Task: estimate the DD-PBE0 on HSE06 geometries result for Re substituting for Ga in hexagonal gallium nitride (charge +2, spin 1, about C3v symmetry, nucleus: Re with 4 N at 1.91 to 1.94 Å, part of the defect and with the most spin) (remark: transition-metal guests' couplings missed their lab check; the orbital term is left out, and may be large).
Answer: anisotropic ¹⁸⁷Re hyperfine constant b (A∥ = a + 2b) 23.3 MHz